Al1 N1 (P63mc), ordered S-for-N substitution (1 per 8 N sites), wurtzite structure, neutral Al8N7S cell of symmetry P3m1, in tension along [0001], other stresses relaxed by r2SCAN meta-GGA (remark: run without spin, though a magnetic state lies lower at the highest stress) → distance between the Al-N neighbours that the load stretches most (at 11.8% tensile strain) 2.325 Å, distance between the Al-N neighbours that the load stretches most (at 12.5% tensile strain) 2.402 Å, distance between the Al-N neighbours that the load stretches most (at 13.1% tensile strain) 2.571 Å, distance between the Al-N neighbours that the load stretches most (at 15% tensile strain) 3.952 Å